Computed values

scalar-relativistic CCSD(T) predicts that the Ar + Ga system (two neutral atoms in free space) (lowest state found, referenced to the free atoms) (remark: not checked against measurements) has a potential energy of interaction with the atoms 2.6 Å apart of 0.331 eV, a potential energy of interaction with the atoms 2.8 Å apart of 0.152 eV, a potential energy of interaction with the atoms 3 Å apart of 0.057 eV and a potential energy of interaction with the atoms 3.25 Å apart of 0.003 eV.
scalar-relativistic PBE0 predicts that the Sr + Mo system (two neutral atoms in free space) (lowest state found, referenced to the free atoms) (remark: not checked against measurements; the basis may hold a barely bound electron too tightly) has a potential energy of interaction with the atoms 0.35 Å apart of 6574.6 eV.
RPBE//rev-vdW-DF2 gives the reaction SiBrCH3* → SiCH3* + Br* on Si-terminated tetragonal WSi2(112) an activation barrier relative to the adsorbed reactant of 0.23 eV.
r²SCAN+rVV10 predicts that the RuO4/AlN(10-10) adsorption system with a bare substrate (adsorbed without dissociation, 1.08/nm²) (remark: partly dissociated, with a bond stretched by over 18%; the gap nearly closes, so it's sensitive to the cell and method) has a total Bader charge summed over the adsorbate atoms, net of nuclear charge of -1.88 e and a shift in the local vacuum level above the surface upon adsorption of 0.49 eV.